Formula & Space group & System & Theory & Result \\
\hline
rhombohedral lanthanum gallate & R$\bar{3}$c & neutral vacant O site ($\mathrm{Va_{O}}$) & r2SCAN & net magnetic moment of the vacancy supercell relative to the pristine supercell 0.00 μ_B \\
CaPb$_{2}$O$_{3}$ & Pnma & - & r2SCAN & ρ$_{calc}$ 7.09 g/cm³; formation energy with respect to competing phases 67 meV atom⁻¹; cohesive energy 4.53 eV atom⁻¹ \\
ZrWMo(1 0 1) & Imma & - & r2SCAN & E$_{vac}$ − E$_{F}$ 3.03 eV \\
Hf$_{3}$OsCu$_{2}$ & P4/mmm & - & r2SCAN & E$_{form}$ -0.33 eV atom⁻¹ \\
Hf6Zn6N & Fd-3m & - & r2SCAN+rVV10 & E$_{form}$ -0.57 eV atom⁻¹ \\
Hf$_{4}$Zr$_{3}$N$_{8}$(0 1 0) & C2/m & - & r2SCAN & surface energy γ 1.54 J/m^2 \\
CaLa$_{2}$PtO$_{6}$(1 0 $\bar{3}$) & P2$_{1}$/c & - & r2SCAN+rVV10 & surface energy γ 1.79 J/m^2 \\
VW$_{2}$B$_{4}$(1 1 2) & Immm & - & r2SCAN & H$_{2}$O adsorption energy ΔE$_{ads}$ in the molecular state from r2SCAN -0.85 eV \\
Ca$_{3}$CuSi$_{2}$ & Pnma & - & r2SCAN+rVV10 & K$_{0}$ 48 GPa \\
Zn$_{16}$Al$_{16}$O$_{15}$N$_{16}$S & Cm & - & r2SCANh & ρ$_{calc}$ 4.59 g/cm³; formation energy with respect to competing phases 37 meV atom⁻¹ \\
Ga$_{2}$Si$_{2}$O$_{7}$ & P2$_{1}$/c & - & HSE06 & calculated minimum direct energy gap 5.86 eV \\
LuBi$_{8}$In$_{7}$O$_{24}$ & P1 & - & r2SCANh & E$_{form}$ -1.64 eV atom⁻¹ \\